Calculated properties

Within DFT-PBEsol, a (11-20)-oriented film of WMoGe2 (thickness ≈ 10 Å, Si substituted for the outermost Ge) is found to have a work function Φ of 4.3 eV.

Within r2SCAN+rVV10, Cd_Mg in Mg2In9Ga (space group P4/mmm, #123) (on 1 of 4 sublattice sites) is found to have a DOS near EF (about ±0.4 eV) of 0.386 states/eV per atom.

A neutral Ag-on-Pd antisite in PdAg3 (space group Pmmn) (32-atom cell) was studied in DFT-PBEsol, where its DOS near EF (about ±0.4 eV) equals 0.280 states/eV per atom.

Ti_V in L12 VPt3 (on 1 of 8 sublattice sites) was studied in DFT-HSE06, where its DOS near EF (about ±0.4 eV) equals 0.438 states/eV per atom, its spin polarization around the Fermi energy equals 33.52 %, its net magnetic moment of the simulation cell (spin only) equals 9.277 μB and its maximum local spin moment equals 1.906 μB.

The (1 0 0) surface of U2Ni2In (space group P4/mbm, #127) (d_slab = 7.4 Å) was studied in BEEF-vdW (remark: doubtful), where its work function Φ equals 3.4 eV.

Within DFT (LDA), Zr_Hf (site 1 of 2) in Hf4C2AsTe (space group P-6m2, #187) (on 1 of 16 sublattice sites) is found to have a DOS near EF (about ±0.4 eV) of 0.342 states/eV per atom.

Within DFT-HSE06, SrCaGe2N2 (space group P21/m, #11) (remark: doubtful: it includes the strain energy of another functional's geometry) is found to have a ΔHf of -0.6 eV atom⁻¹.

CdHg4Se2S3 (space group C2, #5) was studied in PET-OMAD-S (machine-learned potential), where its isotropic shear modulus μ (Hill approximation) equals 14.20 GPa, its E_VRH equals 39.21 GPa, its highest zone-center phonon frequency of the computed cell equals 271.1 cm-1, its mixing energy relative to CdHg4Se5 and CdHg4S5 in the I-4 structure equals 4.056 meV/atom, its Poisson's ratio (Hill) equals 0.381 and its longitudinal sound speed in the polycrystalline material equals 3.176 km/s.

Within PET-OMAD-S (machine-learned potential), Ag3CuAl2 (space group P4mm) is found to have an isotropic shear modulus μ (Hill approximation) of 29.61 GPa, an E_VRH of 81.48 GPa, an elastic constant C11 of 145.1 GPa, an elastic constant C12 of 90.16 GPa, an elastic constant C13 of 101.3 GPa and an elastic constant C33 of 115.5 GPa.

S_O (site 3 of 4) in YLuGe2O7 (space group C2, #5) (on 1 of 21 sublattice sites) was studied in DFT-r2SCAN, where its computed width of the largest electronic gap close to EF equals 4.271 eV and its computed gap between the highest occupied and lowest unoccupied levels equals 4.271 eV.

Within DFT-PBEsol, HfCoPtIn (space group R3m, #160) is found to have a DOS near EF (about ±0.4 eV) of 0.529 states/eV per atom and a maximum local spin moment of 1.211 μB.

La2Pd6B (space group P-3m1, #164) was studied in DFT-r2SCAN, where its ΔHf equals -0.7 eV atom⁻¹.

ZrPtAl (space group P-62m, #189) was studied in DFT-r2SCAN, where its mean atomic volume equals 18 Å³ per atom.

Within HSEsol+SOC, RbNaPb2Sb2 (space group Cm, #8) (remark: doubtful: the gap is so narrow that the bands may be crossed or inverted) is found to have a computed energy band gap of 0.1 eV.

Within vdW-DF3-opt1, the (11-20) surface of RbPdF6 (space group R-3m, #166) (d_slab = 11.6 Å) is found to have a DOS near EF (about ±0.2 eV) of 1.456 states/eV per atom.

Within DFT-r2SCAN, Al2GaTe3 (space group C2/m, #12) is found to have a density ρ of 5.527 g cm⁻³, a mean NN distance of 2.851 Å, a cell length a of 13.72 Å, a lattice constant b of 4.147 Å, a lattice parameter c of 11.73 Å and an interaxial angle β in the conventional cell of 114.2 °.

Within PET-OMat-S (machine-learned potential), Na2CdSTe (space group P3m1, #156) is found to have a lowest optical phonon frequency at Γ (imaginary shown as negative) of 70.58 cm-1.

In_Te in KTeOF3 (space group P21, #4) (12.5% In doping) was studied in DFT-HSE06 (remark: doubtful), where its computed width of the largest electronic gap close to EF equals 3.476 eV.

A neutral Ga-on-As antisite (site 3 of 3) in In3GaP2As2 (space group P-4m2) (32-atom cell, from the pure elements) was studied in PBEsol+D3(BJ) (remark: doubtful: it includes the strain energy of another functional's geometry), where its defect formation energy equals 1.7 eV.

K2PbSeTe (space group P21/m) was studied in HSEsol, where its computed energy band gap equals 1.5 eV.

Within DFT-r2SCAN, a neutral Sr vacancy in Sr2ScSbO6 (space group I4/m) (30-atom cell, from the pure elements) is found to have a defect formation energy of 10.0 eV.

Within DFT (LDA), TaIrNiZn (space group I-4m2, #119) is found to have a DOS near EF (about ±0.2 eV) of 0.459 states/eV per atom and an avg. Fermi velocity vF of 2.063 10⁵ m/s.

As_Se (next to 1 Mo and 2 Ti) in a sheet of TiMoSe4 (6.25% As doping) was studied in DFT-HSE06, where its DOS near EF (about ±0.4 eV) equals 0.207 states/eV per atom.

Within r2SCAN+D3(BJ)-ATM+SOC, the (1 1 0) surface of Pt4Au5 (space group I4/mmm, #139) (d_slab = 12.1 Å) (remark: doubtful) is found to have a DOS near EF (about ±0.2 eV) of 0.720 states/eV per atom.

Within DFT-PBEsol, a 2D sheet of scandium tantalate (space group P2/m, #10) (thickness 1 layer) (remark: doubtful: it includes the strain energy of another functional's geometry) is found to have a ΔHf of -3.1 eV atom⁻¹.

Cr_Mn in LaMnF5 (space group C2/c, #15) (on 1 of 4 sublattice sites) was studied in PBEsol+U (remark: not the ground state), where its computed width of the largest electronic gap close to EF equals 2.364 eV and its computed gap between the highest occupied and lowest unoccupied levels equals 2.364 eV.

Fe_Si in cubic calcium metasilicate perovskite (on 1 of 8 sublattice sites) was studied in DFT-HSE06 (remark: doubtful: the run may have ended in a false, metastable or unconverged electronic or spin state), where its computed width of the largest electronic gap close to EF equals 2.852 eV, its computed gap between the highest occupied and lowest unoccupied levels equals 1.844 eV, its net magnetic moment of the simulation cell (spin only) equals 2 μB and its maximum local spin moment equals 1.836 μB.

V4CrMn (space group P4/mmm, #123) was studied in DFT-r2SCAN, where its DOS near EF (about ±0.4 eV) equals 0.844 states/eV per atom.

Neutral V_Zn (next to 2 Hf and 10 Zn) in HfZn8 (space group I4/mmm, #139) (Hf-rich case, periodic cell with 27 atoms) was studied in SOGGA (remark: doubtful: it includes the strain energy of another functional's geometry), where its defect formation energy equals 1.0 eV.

Within DFT-r2SCAN, Nb8V (space group C2/m, #12) is found to have a DOS near EF (about ±0.4 eV) of 1.385 states/eV per atom.

KNaAl2Ge2 (space group P4mm) was studied in DFT (LDA), where its computed gap between the highest occupied and lowest unoccupied levels equals 0.000 eV.

Within sX-LDA, In2Ga2Al3Sb7 (space group Imm2, #44) is found to have a computed width of the largest electronic gap close to EF of 0.689 eV and a computed gap between the highest occupied and lowest unoccupied levels of 0.689 eV.